compound; space group; case; method; remark; result
orthorhombic Ba5O10Ru2; C2221; -; DFT-r2SCAN; -; "shortest Ru–O distance 1.89 angstrom; shortest Ba–O distance 2.51 angstrom"
orthorhombic GeP2; Pbam; -; r2SCAN+rVV10; -; "rms vibrational amplitude of germanium along a single axis at T = 298 K 0.099 angstrom; rms vibrational amplitude of phosphorus along a single axis at T = 298 K 0.103 angstrom"
SrLaCuGaO5; Cm; at 300 K; DFT-r2SCAN; -; "κph ∥ a 2.6 W/(m K); κL along b 2.0 W/(m K); LTC along the c-axis 2.9 W/(m K)"
AgSbF6; Ia-3; holes; r2SCAN+SOC; The holes are so heavy that they may hop rather than move in bands, which the calculation assumes; "Seebeck coefficient S at T = 900 K and doping concentration 1e+18 cm⁻³ 862 uV/K; Seebeck coefficient S at T = 900 K and doping concentration 1e+19 cm⁻³ 664 uV/K; Seebeck coefficient S at T = 900 K and doping concentration 1e+20 cm⁻³ 465 uV/K; Seebeck coefficient S at T = 900 K and doping concentration 1e+21 cm⁻³ 266 uV/K"
triclinic Br2PdSe6; P-1; -; r2SCAN+rVV10; -; "average Pd vibrational frequency ωav 146 cm^-1; average Se vibrational frequency ωav 145 cm^-1; average Br vibrational frequency ωav 100 cm^-1"
trigonal ordered Cd0.25Zn0.75O; P3m1; -; DFT-r2SCAN; -; "average Cd vibrational frequency ωav 125 cm^-1; average Zn vibrational frequency ωav 180 cm^-1; average O vibrational frequency ωav 429 cm^-1"
Sr3Mn2O6; R-3c; -; r2SCAN+U and HSE06; -; maximum polar LO phonon wavenumber 627 cm^-1
orthorhombic MgN4Ta2; Cmcm; -; r2SCAN+SOC; The undoped crystal's own electrons and holes change the coefficient by 10 μV/K or more up to 10¹⁸ per cm³ at 900 K, and the second set's often at heavier doping and lower temperature too. Those values hang on the gap, and on giving electrons and holes the same relaxation time. r2SCAN usually makes a gap too narrow. HSE06 gives these bands a gap of 1.29 eV; "intrinsic electrical conductivity in the a direction divided by the relaxation time at 600 K 0.0034 ×10¹⁸ per Ω m s; intrinsic electrical conductivity in the a direction divided by the relaxation time at 900 K 0.077 ×10¹⁸ per Ω m s; undoped electrical conductivity over relaxation time along the b axis at 600 K 0.0016 ×10¹⁸ per Ω m s; undoped electrical conductivity over relaxation time along the b axis at 900 K 0.039 ×10¹⁸ per Ω m s; conductivity-to-relaxation-time ratio (undoped, c direction, 600 K) 0.0014 ×10¹⁸ per Ω m s; conductivity-to-relaxation-time ratio (undoped, c direction, 900 K) 0.029 ×10¹⁸ per Ω m s"
rhombohedral InSbSe2; R-3m; p-type carriers; r2SCAN+SOC; The undoped crystal's own electrons and holes change the coefficient by 10 μV/K or more up to 10²⁰ per cm³ at 300 K, up to 10²⁰ at 600 K and up to 10²⁰ at 900 K, and the second set's often at heavier doping and lower temperature too. Those values hang on the overlap, and on giving electrons and holes the same relaxation time. r2SCAN can close a real gap. HSE06 gives these bands no gap; highest power factor normalised by the relaxation time at 600 K with a Seebeck coefficient of magnitude no less than 100 microvolts per K 90 ×10¹⁰ W/(m K² s)
rhombohedral O6RhScSr3; R-3c; -; DFT-r2SCAN; -; "√⟨u_c²⟩ of O at 298 K 0.074 angstrom; root-mean-square displacement of oxygen perpendicular to the c axis at 298 K 0.082 angstrom"
orthorhombic CdHg2S3; Cmc21; -; r2SCAN+rVV10; -; theoretical E_gap 0.41 eV
monoclinic O5Ti2V; C2/c; -; r2SCAN+U; without LO-TO splitting; highest optical phonon frequency at Γ 722 cm^-1